With PBEsol, we obtain for VRh (Cmmm) a lowest zone-centre optic mode frequency (negative when imaginary) of 140.3 cm-1.